Calculated properties

According to r2SCAN, a V_O filled by one H in amorphous In-W-O, In:W = 14:1 (over 10 sampled electron-trap-capable sites, EC − EF = 0 eV) (remark: a learned potential made the glass; not checked against measurements; single trapped electrons weren't searched, and may be lower in hybrids) has a proportion of sites with a stable charge of +1 of 100 %.

At the transition-state theory on rev-vdW-DF2//r²SCAN+rVV10 level, the etch step (*O)2SiF2 + HF(g) → (*O)SiF3 + *OH (HF breaking the Si-O back bond; once the site has reacted with 1 HF) on α-quartz SiO2(10-10) with 7.6 vicinal silanols per nm² (periodic slab with a lateral area of 1.31 nm²) (remark: r2SCAN+rVV10 missed its lab check on barriers) shows a log10 of the rate of passage through the TS in s⁻¹ per free site from the gas-phase reactant at 1 Torr and 250 °C of -5.0, a log10 of the rate of passage through the TS in s⁻¹ per free site from the gas-phase reactant at 1 Torr and 600 °C of -2.0, a log10 of the forward rate constant (s⁻¹) at 25 °C, starting from the adsorbed reactant of -11.9, a log10 of the forward rate constant (s⁻¹) at 250 °C, starting from the adsorbed reactant of -1.5 and a log10 of the forward rate constant (s⁻¹) at 600 °C, starting from the adsorbed reactant of 4.1.

According to r2SCAN, an O atom (bonded to 2 Ga and 2 Zn; 3.93 Å from the defect) at an O vacancy with one H 2.3 Å away (charge -1; as H on metal; the missing O was bonded to 2 In and 1 Zn; the metals nearest to the vacant site are In at 1.6 Å, In at 1.8 Å, Zn at 2.3 Å, Zn at 2.8 Å and Zn at 3.3 Å) in amorphous In-Ga-Zn oxide (In:Ga:Zn = 2:1:2) (remark: not checked against measurements; a learned potential made the glass; metals trap two of the electrons, and in HSE06 such forms are almost never as stable as charge +1; without the cell's charged background, about 0.2 eV higher per unit of positive charge; with the core hole its sign may differ) has an initial-state contribution to the O 1s binding energy shift from the average over O atoms in the defect-free film of 0.42 eV and a ΔEB(O 1s, initial state) with respect to the same site in the defect-free cell of 0.07 eV.

At the DD-RSH-CAM level, Rh on Al's site in Ga3AlP4 [P-43m] (an ordered alloy) (remark: less sure for a partly filled d or f shell; a charge may not be stable; a lower state may be missing) shows a double donor level (2+/+) above Ev of 0.15 eV and a double donor level (2+/+) below Ec of 2.23 eV.

According to r²SCAN ΔSCF, amorphous 2:3:1 indium-gallium-zinc oxide (sample 8, generated by quenching, no defect introduced) (remark: such values missed their lab check; a learned potential made the glass) has a shift of the mean ΔBE (O 1s − In 3d) from its value in crystalline In2O3 of 0.21 eV, a shift of the average ΔBE (O 1s − Ga 2p) from its value in crystalline β-Ga2O3 of -0.15 eV and a shift of the mean ΔBE (O 1s − Zn 2p) from its value in crystalline ZnO of -0.16 eV.

At the HSE06 level, the O_i–Te_Si complex in diamond cubic Si (spin state with total moment 0 μB for defect charge +2 and 1 μB for defect charge +1) (remark: such energies were too low in their lab check) shows a vertical luminescence energy for conduction-band electron capture, initial defect charge +2 of 0.34 eV, an E_opt (vertical), electron photoionization to the conduction band from charge +1 of 0.40 eV, a classical (Franck-Condon) emission energy for radiative hole capture at charge +1 of 0.74 eV and a vertical optical transition energy for hole ionization at q = +2 of 0.80 eV.

According to HSE06, Se_O in bixbyite In2O3 [Ia-3, No. 206] (spin state with total moment 0 μB for defect charge +2 and 1 μB for defect charge +1) (remark: one charge is never the lowest (negative U); from an extrapolated curve; such values missed their lab check) has a Franck–Condon shift dFC in charge state +1, from the geometry of charge state +2 of 1.52 eV and a Huang–Rhys factor for lattice relaxation after the charge-state change +2 → +1, evaluated in charge state +1 of 66.

According to LAK on r²SCAN geometries, an O atom (bonded to 2 In and 1 Zn; 3.57 Å from the defect) at an O vacancy holding one H (charge -1; as H on metal; the missing O was bonded to 1 In, 2 Ga and 1 Zn; nearest metals Ga at 1.8 Å, Ga at 2.2 Å, In at 2.5 Å, Ga at 3.0 Å and Zn at 3.2 Å) in amorphous 3:2:1 indium-gallium-zinc oxide (remark: such values missed their lab check; a learned potential made the glass; it may ionize in a larger cell; metals trap two of the electrons, and in HSE06 such forms are almost never as stable as charge +1; includes a lasting rearrangement of the glass) has a ¹⁷O C_Q of 4.49 MHz.

At the r²SCAN+rVV10 on r²SCAN geometries level, the recoil ejection of H2O from the surface of a-HfO2 dosed with 7.5 HCl per nm², starting from the bare surface (kick to the intact H2O along the outward normal, no covalent anchoring, O sitting 0.14 Å lower than the highest atom, cell area 1.19 nm², 0 K) (remark: not checked against measurements; a learned potential made the glass) shows an E_removal (neutral H2O to infinite separation, unrelaxed) of 0.77 eV.

At the LAK on r²SCAN geometries level, an O atom (bonded to 2 In and 1 Ga; 3.07 Å from the defect) at interstitial H (charge -1; as a hydroxyl; nearest metals Ga at 2.6 Å, In at 2.6 Å, In at 2.6 Å, Ga at 3.1 Å and In at 3.2 Å) in amorphous In-Ga oxide (In:Ga = 1:1) (remark: such values missed their lab check; a learned potential made the glass; it may ionize in a larger cell; metals trap two of the electrons, and in HSE06 such forms are almost never as stable as charge +1; includes a lasting rearrangement of the glass) shows a ¹⁷O C_Q of 4.95 MHz.

According to r2SCAN, Hg_Ge in rutile GeO2 [P4_2/mnm, No. 136] (spin state with total moment 1 μB for defect charge +1 and 2 μB for defect charge 0) (remark: one charge would lose its carrier to a band; such energies were too low in their lab check) has a vertical luminescence energy for conduction-band electron capture, initial defect charge +1 of 1.80 eV and a vertical optical transition energy for hole ionization at q = +1 of 0.70 eV.

At the CCSD(T) with measured sublimation enthalpies and rev-vdW-DF2's formation energy of the solid level, the reaction RuCp2(g) + 6 AlH3(N(CH3)3)(g) → RuAl6(s) + 6 N(CH3)3(g) + 5 C2H4(g) + 4 H2(g) shows a ΔH_rxn(298 K) of -1.18 eV.

At the HSE06 level, Co_i in rhombohedral TiBaO3 [R3m, No. 160] (each chemical potential set to the energy per atom of the pure element) (remark: a lower state may be missing; not converged with the cell's size; a hybrid suits this metal reservoir poorly; not checked against measurements) shows a formation energy E_f of the defect with charge 0 for a Fermi level at the top of the valence band of 3.98 eV.

According to r2SCAN, Li on Ga's site next to Zr on Ga's site in beta-Ga2O3 [C2/m] (charge -1, on the Ga site with 6 O at 1.94 to 2.07 Å) (remark: such values missed their lab check) has an O 1s initial-state CLS (binding-energy scale, perfect-crystal reference) of one atom at a distance of 1.4 Å from the defect centre of -0.65 eV, an O 1s initial-state CLS (binding-energy scale, perfect-crystal reference) of one atom at a distance of 1.6 Å from the defect centre of -0.78 eV, an O 1s initial-state CLS (binding-energy scale, perfect-crystal reference) of one atom at a distance of 2.4 Å from the defect centre of -1.22 eV, an O 1s initial-state CLS (binding-energy scale, perfect-crystal reference) of one atom at a distance of 2.5 Å from the defect centre of -1.05 eV, an O 1s initial-state CLS (binding-energy scale, perfect-crystal reference) of one atom at a distance of 2.6 Å from the defect centre of -0.09 eV and an O 1s initial-state CLS (binding-energy scale, perfect-crystal reference) of one atom at a distance of 2.7 Å from the defect centre of -0.37 eV.

According to HISS, a Si dangling bond (backed by three O) with Al in place of the Si near the interface of SiO2 on Si(110) (4.3 Å from interface 2 on the amorphous SiO2 side) (remark: one site in one model; a hybrid's energy for a metal is a doubtful reference; not checked against measurements) has a passivation reaction energy (negative if exothermic) exchanging atoms with fcc Al and Si (Fermi level at mid-gap of Si) of -1.44 eV.

According to HSE06, interstitial H atom in the vicinity of the a-La2O3/a-SiO2 interface (1.6 Å inside amorphous La2O3 from interface 2, 1×La + 1×O bonding in charge state +1, 3×La in charge state -1, Fermi level at VBM(a-La2O3), μ referenced to gas-phase H2) (remark: one site in one model; the H stays a proton, with its electrons on the stack's own atoms; not checked against measurements) has a formation energy, charge state 0 of 0.79 eV.

At the r2SCAN level, Fe on Ge's site in diamond-cubic Ge [Fd-3m] (in its lowest form at each charge) (remark: the spin is unsure) shows a trace of the relaxation volume tensor for q = -1, EF at the VBM of 0.8 Å³, a relaxation volume in charge state -1 with the Fermi level at the conduction band minimum of -6.6 Å³, a gradient of formation energy against tensile biaxial strain, (001) plane, charge -1, p-type limit (EF at VBM) of -5 meV/% and a dE^f/dε under [110] uniaxial tension, charge state -1, EF = EV of -2 meV/%.

According to rev-vdW-DF2, the surface reaction Al(CH3)3(a) → Al(CH3)2(a) + CH3(a) on Al-terminated Al3Ti(110) with Ti preadsorbed at 17.9 atoms nm⁻² (simulation cell of 1.4 nm² in the surface plane) (remark: this method missed its lab check on clean surfaces' barriers; the surface itself rearranges; the program warned about an electronic state; an adsorbed state may be short-lived; it may split as it lands; no saddle was found on the path) has a barrier along the proposed path, relative to the adsorbed reactant of 0.08 eV.

At the LC-ωPBE-D3(BJ)/SMD//B3LYP-D4 level, the aqueous cleavage of the Si-H bond of SiH(NH2)2-H (a cluster model of hydrogen-rich nitride or polysilazane) by HF2⁻ (3 further explicit waters, etchant at 1 mol/L, associative path) (remark: this method missed its lab check; probably overstates the barrier, as another protonated group would leave first) shows an activation free energy at 25 °C (largest rise from the reactants or any earlier minimum) of 90.4 kJ/mol and a lg(k/s⁻¹) per bond from Eyring theory at 25 °C and c(etchant) = 1 mol/L of -3.0.

At the r2SCAN level, an O atom (bonded to 1 In, 2 Ga and 1 Zn at 1.90 to 2.25 Å) in amorphous 5:1:3 indium-gallium-zinc oxide (sample 6, generated by quenching, no defect introduced) (remark: such values missed their lab check; a learned potential made the glass) shows a ¹⁷O C_Q of 1.61 MHz and an electric field gradient asymmetry parameter of 0.43.

According to harmonic transition-state theory on RPBE//rev-vdW-DF2, the reaction Al(C2H5)3* → Al(C2H5)2* + C2H5* on Al-terminated γ-TiAl(110) precovered with 17.5 Al per nm² (simulation cell of 1.37 nm² in the surface plane) (remark: no saddle was found on the path; may be too fast, as any rise to the separated fragments isn't counted) has a log10(kf/s⁻¹) at 200 °C of 12.9, a log10(kf/s⁻¹) at 300 °C of 12.9, a log10(kf/s⁻¹) at 400 °C of 13.0 and a log10 of the reaction probability per incident gas molecule at 300 °C of -6.4.

According to r2SCAN, Si2N2O [Cmc21] (sinoite structure, axes c < b < a, in shear on (001) along [110], other stresses relaxed) has a change in volume when sheared to 21% strain of -1.4 %, a change in volume when sheared to 24.5% strain of -1.8 %, a change in volume when sheared to 26.2% strain of -1.9 %, a change in volume when sheared to 28% strain of -1.9 %, a change in volume when sheared to 28.9% strain of -2.0 % and a change in volume when sheared to 31.5% strain of -4.0 %.

At the PBEsol on HSE06 geometries level, interstitial H (charge +1; 4.8 Å into the 4H-SiC from the interface; nearest its centre are H at 0.0 Å, C at 1.1 Å and Si at 1.8 Å) in a stack of SiO2/4H-SiC(11-20) structure after nitridation (remark: atoms' shifts narrowly missed their lab check; one small model of the interface) shows a defect-induced Si 2p core-level binding-energy shift without final-state effects, for an individual atom 2.5 Å from the defect centre of 0.48 eV, a defect-induced Si 2p core-level binding-energy shift without final-state effects, for an individual atom 2.7 Å from the defect centre of 0.41 eV, a defect-induced Si 2p core-level binding-energy shift without final-state effects, for an individual atom 2.8 Å from the defect centre of 0.41 eV, a defect-induced C 1s core-level binding-energy shift without final-state effects, for an individual atom 2.8 Å from the defect centre of 0.45 eV, a defect-induced C 1s core-level binding-energy shift without final-state effects, for an individual atom 2.9 Å from the defect centre of 0.45 eV and a defect-induced Si 2p core-level binding-energy shift without final-state effects, for an individual atom 3.0 Å from the defect centre of 1.03 eV.

At the rev-vdW-DF2 level, the bond-breaking step Ir(CH2CHCH2)3* → Ir(CH2CHCH2)2(CH2CCH2)* + hydrogen adatom on iridium (111) with a preadsorbed CH2CHCH2 density of 3.1 nm⁻² (simulation cell of 1.61 nm² in the surface plane) (remark: this method missed its lab check on clean surfaces' barriers; any barrier to entering the layer is left out) shows an Ea,app (from the gas-phase reactant) of -0.22 eV.